Computed values

Formula  Symmetry  Case  Theory  Result
Hf2Pt2S3Se5  P3m1  -  PET-MAD-S 1.6+D3(BJ) (machine-learned potential)  elastic constant C44 15.12 GPa; Poisson's ratio (Hill average) 0.226
Sr2LiAgIn4Pb2  Amm2  -  PBEsol  volume 26.8 Å³/atom
CsGdS2  P63/mmc  -  PBEsol+SOC  magnetic moment 1.74 μB/atom
Co4Fe4MnNi  P4mm  uniaxial strain ε = -3% along [110]  PBEsol  magnetic moment 1.44 μB/atom